Formula; Symmetry; Theory; Result
Li2GeVO5; P4/nmm, #129; r2SCAN+U; "mean Bader basin volume (Li) 3.2 Å³; mean Bader basin volume (Ge) 7.6 Å³; mean Bader basin volume (V) 7.6 Å³; mean Bader basin volume (O) 14.8 Å³"
CrCa2H6; Fm-3m, #225; DFT (r2SCAN); "mean Bader basin volume (Ca) 13.3 Å³; mean Bader basin volume (Cr) 11.2 Å³; mean Bader basin volume (H) 9.2 Å³"
Pt3Pd2Ni3; Pmmm, #47; DFT (r2SCAN); "mean Bader basin volume (Ni) 10.5 Å³; mean Bader basin volume (Pd) 14.2 Å³; mean Bader basin volume (Pt) 16.5 Å³"
AuK2SbCl6; P1, #1; r2SCAN+rVV10; "mean Bader basin volume (K) 22.2 Å³; mean Bader basin volume (Au) 30.4 Å³; mean Bader basin volume (Sb) 19.0 Å³; mean Bader basin volume (Cl) 33.5 Å³"
CaZrGeO5; P-1; DFT (r2SCAN); "mean Bader basin volume (Ca) 12.4 Å³; mean Bader basin volume (Zr) 10.0 Å³; mean Bader basin volume (Ge) 7.9 Å³; mean Bader basin volume (O) 15.2 Å³"
TmTaO4 (thulium orthotantalate); P2/c, #13; DFT (r2SCAN); "mean Bader basin volume (Tm) 11.7 Å³; mean Bader basin volume (Ta) 9.3 Å³; mean Bader basin volume (O) 12.5 Å³"
FeCaSi; Cmme, #67; r2SCAN+rVV10; "mean Bader basin volume (Ca) 14.6 Å³; mean Bader basin volume (Fe) 14.4 Å³; mean Bader basin volume (Si) 28.0 Å³"
PdBrCl; P2_1/c, #14; r2SCAN+rVV10; "mean Bader basin volume (Pd) 17.3 Å³; mean Bader basin volume (Br) 29.4 Å³; mean Bader basin volume (Cl) 26.4 Å³"
Zn3Au4Cu2; C2/m, #12; DFT (r2SCAN); "mean Bader basin volume (Cu) 11.9 Å³; mean Bader basin volume (Au) 19.0 Å³; mean Bader basin volume (Zn) 11.6 Å³"
Sn2InRh; Cmcm, #63; DFT (r2SCAN); "mean Bader basin volume (Rh) 20.5 Å³; mean Bader basin volume (In) 21.1 Å³; mean Bader basin volume (Sn) 22.2 Å³"
MgB2O4 (magnesium metaborate); Pbcn, #60; DFT (r2SCAN); "mean Bader basin volume (Mg) 5.2 Å³; mean Bader basin volume (B) 1.4 Å³; mean Bader basin volume (O) 15.0 Å³"
WMnSr2O6; C2/m, #12; r2SCAN+U; "mean Bader basin volume (Sr) 16.1 Å³; mean Bader basin volume (Mn) 9.3 Å³; mean Bader basin volume (W) 8.4 Å³; mean Bader basin volume (O) 13.3 Å³"
SnLi; P2/m, #10; DFT (r2SCAN); "mean Bader basin volume (Li) 3.9 Å³; mean Bader basin volume (Sn) 37.2 Å³"
Sn3Zr5Sb; P6_3/mcm, #193; DFT (r2SCAN); "mean Bader basin volume (Zr) 17.2 Å³; mean Bader basin volume (Sn) 29.8 Å³; mean Bader basin volume (Sb) 26.0 Å³"
SnP7; P2_1/c, #14; DFT (r2SCAN); "mean Bader basin volume (Sn) 28.8 Å³; mean Bader basin volume (P) 21.2 Å³"
Cs6WP4; P63mc; r2SCAN+rVV10; "mean Bader basin volume (Cs) 39.4 Å³; mean Bader basin volume (W) 17.8 Å³; mean Bader basin volume (P) 38.9 Å³"
Nb3MoRu; Cmcm; DFT (r2SCAN); "mean Bader basin volume (Nb) 15.1 Å³; mean Bader basin volume (Mo) 17.8 Å³; mean Bader basin volume (Ru) 19.6 Å³"
Cs2Sc2Sb2O7; P-3m1; DFT (r2SCAN); "mean Bader basin volume (Cs) 35.7 Å³; mean Bader basin volume (Sc) 10.5 Å³; mean Bader basin volume (Sb) 30.9 Å³; mean Bader basin volume (O) 19.7 Å³"
CsAu (caesium auride); Cmcm, #63; DFT (r2SCAN); "mean Bader basin volume (Cs) 40.0 Å³; mean Bader basin volume (Au) 39.7 Å³"
Fe5V5Si6; Amm2, #38; DFT (r2SCAN); "mean Bader basin volume (V) 10.8 Å³; mean Bader basin volume (Fe) 11.1 Å³; mean Bader basin volume (Si) 14.0 Å³"
Li2Cs2SiO4; P-1, #2; DFT (r2SCAN); "mean Bader basin volume (Cs) 32.1 Å³; mean Bader basin volume (Li) 3.0 Å³; mean Bader basin volume (Si) 2.9 Å³; mean Bader basin volume (O) 17.6 Å³"
NiV3Zr2; P6_3/mmc, #194; DFT (r2SCAN); "mean Bader basin volume (Zr) 15.4 Å³; mean Bader basin volume (V) 15.3 Å³; mean Bader basin volume (Ni) 18.7 Å³"
Au4Ag2Ca3; C2/m, #12; DFT (r2SCAN); "mean Bader basin volume (Ca) 14.1 Å³; mean Bader basin volume (Ag) 23.4 Å³; mean Bader basin volume (Au) 28.8 Å³"
PdNbAs2; Pnma, #62; DFT (r2SCAN); "mean Bader basin volume (Nb) 13.7 Å³; mean Bader basin volume (Pd) 16.6 Å³; mean Bader basin volume (As) 18.4 Å³"